Computed values

hexagonal PdBa6Sb2 [#189], 121Sb nuclear gamma resonance (NGR) spectrum; r2SCAN+rVV10; Sb Mössbauer isomer shift with respect to InSb: 1.17 mm/s; Sb Mössbauer quadrupole coupling constant e²qQ: 0.70 mm/s; Vzz at the Sb nucleus: -1.61 ×10²¹ V/m²; asymmetry parameter η of the Sb EFG tensor: 0.00
ScTiCu4ZnGa [P4/mmm]; r2SCAN; 3d-projected local density of states at the Fermi level per eV per scandium atom: 0.79; 3d-projected local density of states at the Fermi level per eV per titanium atom: 0.86; 3d-projected local density of states at the Fermi level per eV per copper atom: 0.087; 3d-projected local density of states at the Fermi level per eV per zinc atom: 0.015; 4s-projected local density of states at the Fermi level per eV per gallium atom: 0.010; 4p-projected local density of states at the Fermi level per eV per gallium atom: 0.18
orthorhombic AuAg [#59]; r2SCAN; occupation n_4d per Ag atom: 9.9; mean energy of the filled silver 4d states measured from the Fermi level: -4.68 eV; occupation n_5d per Au atom: 9.8; mean energy of the filled gold 5d states measured from the Fermi level: -4.31 eV
orthorhombic PtCsO2 [#63]; r2SCAN+rVV10; me*[001]: 4.9 m_0
Zr2Pt [I4/mcm]; r2SCAN; ⟨q_Bader⟩(Zr): 0.98 e; ⟨q_Bader⟩(Pt): -1.96 e
monoclinic RbPTeSe3 [#12]; r2SCAN+rVV10; absorption cross section per unit volume of a small sphere in water from 400 to 700 nm: 7.4 μm²/μm³; absorption cross section per unit volume of a small sphere in water from 700 to 1350 nm: 10 μm²/μm³
cubic PaRb2At6 [#225]; r2SCAN+rVV10; nearest-neighbour bond length d(Pa–At): 3.11 Å; nearest-neighbour bond length d(Rb–At): 4.27 Å
orthorhombic SnMgBa2Se5 [#36]; r2SCAN+rVV10; average atomic basin volume of barium from Bader analysis: 26.8 Å^3; average atomic basin volume of magnesium from Bader analysis: 6.8 Å^3; average atomic basin volume of tin from Bader analysis: 20.7 Å^3; average atomic basin volume of selenium from Bader analysis: 36.4 Å^3
hexagonal ZnLiKH4 [#173]; r2SCAN; formation enthalpy: -0.3 eV atom⁻¹
Ni5Rh2Pd2 [P-1]; r2SCAN; nearest-neighbour Ni–Ni distance: 2.52 Å; nearest-neighbour bond length d(Ni–Rh): 2.52 Å; nearest-neighbour bond length d(Ni–Pd): 2.55 Å
monoclinic Cr2CoAg2S6 [#12]; r2SCAN; elastic modulus c46: 0.7 GPa
monoclinic PtIr2La6N [#14]; r2SCAN; average atomic basin volume of lanthanum from Bader analysis: 24.8 Å^3; average atomic basin volume of iridium from Bader analysis: 36.0 Å^3; average atomic basin volume of platinum from Bader analysis: 31.9 Å^3; average atomic basin volume of nitrogen from Bader analysis: 16.3 Å^3
rhombohedral Cu2PdCoSc4 [#166]; r2SCAN; formation enthalpy: -0.4 eV atom⁻¹
monoclinic NpK3Sb2Te6 [#12]; r2SCAN+rVV10; cell volume per atom: 36 Å3/atom
olivine-type ZnLi2I4; r2SCAN+rVV10; electron effective mass for density of states calculations: 1.2 m_0; electron effective density of states (Nc) at room temperature: 3.2e+19 cm^-3; energy separation to the next conduction band: 0.00 eV; mh: 2.1 m_0; hole DOS effective mass: 4.3 m_0; effective density of states in the valence band at room temperature: 2.2e+20 cm^-3
triclinic Ag4TeSe2 [#1]; r2SCAN shifted to the HSE06 gap; n (λ = 589 nm, E at 33° to b): 4.01; principal refractive index at 589 nm (axis nearly normal to the ab plane): 3.52; index of refraction at 589 nm along a principal axis tilted 41° from a: 3.61